Calculated properties

According to hybrid DFT (HSE06), the (Cu_i–Mg_Al) defect complex in alpha-Al2O3 (space group R-3c) (charge -1, spin 1/2, about C3 symmetry, nucleus: O with 4 Al at 1.85 to 1.98 Å, 3.39 Å from the atom with the most spin, mean of 3 alike) (remark: this charge is never the stable one) has a smallest-magnitude principal value of the ¹⁷O hyperfine tensor of -5.83 MHz, a ¹⁷O principal hyperfine coupling constant (middle by magnitude) of -5.84 MHz, a largest-magnitude principal value of the ¹⁷O hyperfine tensor of -7.20 MHz and a core spin-polarisation contribution to A_iso(¹⁷O) of -0.01 MHz.